Computed values

PBE0-D3(BJ) on r2SCAN+rVV10 geometries predicts that the reaction Si-O + H2 → Si-H + H-O of one molecule with one Si-O bond in La2Si2O7 with an amorphous structure (at one 1.64 Å bond picked for a low product, with the attacked Si bonded to 4 O, and the leaving O to 1 Si and 2 La at angles of 96° and 108° to the bond) (remark: the same calculation in r2SCAN+rVV10 missed its lab check on reaction energies; a learned potential made the glass; other bonds change too; the search is unsure in glasses with a metal) has a reaction energy (from the free gas and the empty glass, negative if favourable) of 0.38 eV.
optB88-vdW//rev-vdW-DF2 predicts that the reaction Al(CH3)* → Al* + CH3* on Al/Rh-terminated RhAl(110) precovered with 5.9 P per nm² (1.01 nm² cell) (remark: this method puts whole depositions too far uphill; the surface itself rearranges) has a reaction energy (each species adsorbed separately) of 0.17 eV.
PBE0-D3(BJ) on r2SCAN+rVV10 geometries predicts that the reaction Hf-O + H2S → Hf-SH + H-O of one molecule with one Hf-O bond in HfSiO4 with an amorphous structure (at one 2.06 Å bond picked as typical, with the attacked Hf bonded to 6 O, and the leaving O to 3 Hf at angles of 111° and 115° to the bond) (remark: the same calculation in r2SCAN+rVV10 missed its lab check on reaction energies; a learned potential made the glass; other bonds change too; the search is unsure in glasses with a metal; the attacked bond doesn't fully break) has a reaction energy (from the free gas and the empty glass, negative if favourable) of 0.80 eV.
optB88-vdW//rev-vdW-DF2 gives the reaction tmm* → CH2CCH2* + CH2* on Hf/N-terminated HfN(100) (tmm: trimethylenemethane) (remark: not checked against measurements) a reaction energy (each species adsorbed separately) of 1.34 eV.
HSE06-D3(BJ)//r2SCAN+rVV10 gives the etch step (*Ge)2(*GeH)Ge(NH2) + HCl(g) → (*Ge)2GeCl(NH2) + *GeH2 (HCl breaking the Ge-Ge dimer bond) on (2×1)-reconstructed Ge(100) surface with each dimer atom capped by a single H (1.28 nm² cell) (remark: not checked against measurements) a reaction energy (from the separated reactants to the product) of -0.71 eV.
rev-vdW-DF2 on r2SCAN+rVV10 geometries gives the reaction Si-O + H2S → Si-SH + H-O of one molecule with one Si-O bond in carbon-doped oxide (SiCOH) with one CH3 per Si (amorphous Si22C22O33H66 model) (at one 1.63 Å bond picked as typical, with the attacked Si bonded to 3 O and 1 C, and the leaving O to 2 Si at an angle of 133° to the bond) (remark: the same calculation in r2SCAN+rVV10 missed its lab check on reaction energies; the glass is a bond-switching model) a reaction energy (from the free gas and the empty glass, negative if favourable) of 0.80 eV.
RPBE//rev-vdW-DF2 predicts that the reaction AlH2(N(CH3)2)* → AlH(N(CH3)2)* + H* on Al-terminated D023-ZrAl3(110) (remark: this method puts whole depositions too far uphill) has a reaction energy (each species adsorbed separately) of 0.11 eV.
optB88-vdW//rev-vdW-DF2 predicts that CH3NH2(ads) → CH2NH2(ads) + H(ads) on Al-terminated Ni2Al3(10-11) (remark: not checked against measurements) has a reaction energy (each species adsorbed separately) of -0.54 eV.
optB88-vdW//rev-vdW-DF2 predicts that the reaction SiH3Cl* → SiH3* + Cl* on Si-terminated PtSi(011) (axes b < a < c) precovered with 17.7 Pt per nm² (1.58 nm² cell) (remark: not checked against measurements; an adsorbed state may be short-lived; it may split as it lands; a bond is so stretched that an adsorbate may be little more than its pieces) has a reaction energy (each species adsorbed separately) of -1.08 eV.
RPBE//rev-vdW-DF2 gives the reaction Ir(C2H4)2(acac)* + H* → Ir(C2H4)2* + Hacac* on Ir(100) (Hacac: acetylacetone (enol), acac: acetylacetonate) (remark: this method puts whole depositions too far uphill; a bond is so stretched that an adsorbate may be little more than its pieces) a reaction energy (each species adsorbed separately) of -1.18 eV.
RPBE//rev-vdW-DF2 predicts that the elementary step CH3C(CH)CH2* → CH3CCH2* + CH* over Al/Cu-terminated η2-CuAl(001) with lattice axes ordered b < c < a (remark: not checked against measurements) has a reaction energy (each species adsorbed separately) of 0.92 eV.
rev-vdW-DF2//r2SCAN+rVV10 gives the reaction O-AlBr2* + H2O → O-AlBr(OH)* + HBr (co-reactant's ligand exchange; following O-H* + AlBr3 → O-AlBr2* + HBr; the grafted Al is bonded to one O and two OH of the surface) on (0001)-oriented α-Al2O3 with a hydroxylated surface, 15.3 bridge-bonded OH per nm² (1.37 nm² cell) (remark: not checked against measurements; other bonds change too) a reaction energy (from the separated reactants to the separated products) of 0.19 eV, a reaction energy (from the separated reactants to the adsorbed products, before desorption) of -0.45 eV and a desorption energy of the gaseous product of 0.64 eV.
optB88-vdW//rev-vdW-DF2 predicts that Si3H8(ads) → SiH3SiH2SiH2(ads) + H(ads) on NiSi2(111) (Si termination, Ni precoverage 15.6 nm⁻²) (1.15 nm² cell) (remark: not checked against measurements; an adsorbate has partly split; it may split as it lands; an adsorbed state may be short-lived) has a reaction energy (each species adsorbed separately) of -0.44 eV.
RPBE//rev-vdW-DF2 gives the Langmuir–Hinshelwood step acac(a) + CH3OH(a) → Hacac(a) + CH3O(a) over Rh(100) (Hacac: acetylacetone (enol), acac: acetylacetonate) (remark: not checked against measurements) a reaction energy (each species adsorbed separately) of -0.12 eV.
rev-vdW-DF2//r2SCAN+rVV10 predicts that the reaction N2H4(g) → NH2* + NH2* (dissociative adsorption; NH2 goes to the Al atom and NH2 to the N atom) at two bonded surface atoms (bare Al and bare N) on clean AlN(10-10) surface (1.23 nm² cell) (remark: not checked against measurements; one fragment hasn't reached its own site; other bonds change too) has a reaction energy (from the separated reactants to the product) of -2.45 eV.
r2SCAN+rVV10//rev-vdW-DF2 gives the SiH3* → SiH2* + H* elementary reaction on Si-terminated IrSi ((011) facet, axes b < a < c) with an Si precoverage of 15.3 per nm² (1.57 nm² cell) (remark: not checked against measurements; the surface itself rearranges; the layer is metastable) a reaction energy (each species adsorbed separately) of -0.66 eV.